crystal & system & theory & remark & result \\
\hline
amorphous In-Ga-Zn oxide (In:Ga:Zn = 5:1:6) & O atom (neighbours Zn at 2.05 Å (which has 4 O), In at 2.08 Å (5 O), In at 2.17 Å (6 O), In at 2.18 Å (6 O)), defect-free, quenched sample 1, 1 eV broadening, energy scale calibrated to ZnO's measured peak & r2SCAN with a full core hole & such values missed their lab check; a learned potential made the glass & O K-edge absorption threshold (taken at a cross-section of 0.25 Mb) 531.66 eV; intensity-weighted mean energy of the O K-edge absorption (528–548 eV) 538.31 eV; X-ray absorption peak energy E$_{p}$ (O K edge, 1st of 2 peaks) 534.2 eV; photon energy of O K-edge absorption peak 2 of 2 537.4 eV \\
CHCHCHCCH* → CHCHCHC* + CH* on the Ni/Si-terminated NiSi(010) surface (b < a < c) & - & RPBE//rev-vdW-DF2 & not checked against measurements; the surface itself rearranges & reaction energy at infinite separation of the adsorbed species -0.29 eV \\
single gas-phase pair of neutral He and Hf atoms & lowest-energy electronic state found & scalar-relativistic r2SCAN & - & highest occupied molecular orbital (HOMO) energy at r = 0.1 Å -4.08 eV; highest occupied molecular orbital (HOMO) energy at r = 0.125 Å -4.05 eV; highest occupied molecular orbital (HOMO) energy at r = 0.15 Å -3.99 eV; highest occupied molecular orbital (HOMO) energy at r = 0.2 Å -3.86 eV; highest occupied molecular orbital (HOMO) energy at r = 0.25 Å -4.60 eV; highest occupied molecular orbital (HOMO) energy at r = 0.3 Å -4.42 eV \\
amorphous HfO2 with 6.7 OH per nm² & reaction [C6H13S]* + HfCl4 → Cl* + [C6H13S]HfCl3 at a full inhibitor layer of hexanethiol (bound by HexSH + OH* → C6H13S* + H2O; 4.2 per nm²), less one molecule per cell,, 1.19 nm² cell, gas at 10 Pa & transition-state theory on rev-vdW-DF2//r2SCAN+rVV10 & not checked against measurements; a lower path may exist; from a constrained structure, not a true saddle; in the adsorbed product the ligand only bridges to the surface; one patch of a glass that a learned potential made; the products lie above the transition state; the separated products may be too high; the top may be a constrained point on the way into the layer; with estimated vibrations & log10(r$_{net}$ / s⁻¹) per site at 150 °C, competing reactions neglected -1.3; log10(r$_{net}$ / s⁻¹) per site at 250 °C, competing reactions neglected 1.3; log10(r$_{net}$ / s⁻¹) per site at 350 °C, competing reactions neglected 1.3 \\
amorphous SiO$_{2}$ with 4.1 OH/nm² & reaction O-H* + HfCl4 → O-HfCl3* + HCl at a full inhibitor layer of dichlorodimethylsilane (bound by SiMe2Cl2 + H* → SiC2H6Cl* + HCl; 2.8 per nm²), less one molecule per cell,, in-plane cell area 1.45 nm², pressure of the gas 10 Pa & transition-state theory on HSE06-D3(BJ)//r2SCAN+rVV10 & not checked against measurements; one patch of a glass that a learned potential made; the slab has a lower form; with estimated vibrations & log10(r$_{net}$ / s⁻¹) per site at 150 °C, competing reactions neglected 2.7; log10(r$_{net}$ / s⁻¹) per site at 250 °C, competing reactions neglected 2.1; log10(r$_{net}$ / s⁻¹) per site at 350 °C, competing reactions neglected 1.7 \\
•Si≡C3 defect near the SiO$_{2}$/4H-SiC(11$\bar{2}$0) interface & 0.8 Å into the 4H-SiC from interface 2, total charge +1, reaction: Si-H + H in a bond of the channel → bare Si + H2 & HSE06 hybrid DFT & one path at one site in one model; an end point may not be fully relaxed; the path dips below its start; this method missed its lab check & energy of the initial state relative to the neutral dangling bond alone, H2 in the gas and a hole at the valence edge of 4H-SiC -0.85 eV \\
amorphous In-Ga-Zn-O (In:Ga:Zn = 4:1:1) & In atom (bonded to 5 O; to 4 O without the defect; 2.75 Å from the defect) at interstitial H (charge +1; as a hydroxyl; nearest metals In at 2.7 Å, In at 2.8 Å, In at 2.9 Å, In at 3.0 Å and In at 3.1 Å) & r2SCAN meta-GGA & not checked against measurements; a learned potential made the glass; includes a lasting rearrangement of the glass; without the cell's charged background, about 0.2 eV higher per unit of positive charge; with the core hole its sign may differ & initial-state ΔBE(In 1s) vs. the In mean in the defect-free film 0.12 eV; initial-state ΔBE(In 1s) vs. the same atom without the defect 0.16 eV \\
Ce-doped tetragonal ZrO$_{2}$ (P42/nmc) with 6.25% of the cation sites substituted & epitaxial constraint: polar phase (111), biaxial strain +2%, orientation of lowest energy for this phase, 1 SQS, Zr$_{30}$Ce$_{2}$O$_{64}$ & HSE06 on r2SCAN+rVV10 geometries & not checked against measurements & calculated bandgap (counting any defect levels) 4.1 eV \\